[r2SCAN] (100) monoclinic BIr2 surface (P21/m): surface energy σ = 2.27 J/m^2